First-principles data

| Crystal | Case | Theory | Remark | ΔEB(Hf 4f7/2) relative to Hf bound to 4 Cl in HfCl4(g) [eV] |
|---|---|---|---|---|
| hydroxylated monoclinic HfO2 (-111) facet with 2.3 terminal OH and 2.3 μ-OH groups per nm² | Hf atom (in H2HfO2; bonded to 2 O, and to 2 O of the surface) of the adsorbed product of the step O-H* + O-Hf(OH)3* → (O)2Hf(OH)2* + H2O (earlier: HfCl4 binds at O-H and loses Cl as HCl, then H2O replaces the grafted group's Cl with OH, releasing HCl (three times)), adsorbate coverage of 0.76 per nm² | PBEsol ΔSCF on r2SCAN+rVV10 geometries | not checked against measurements; the product may have lower forms; less sure for a transition metal in a compound | -2.60 |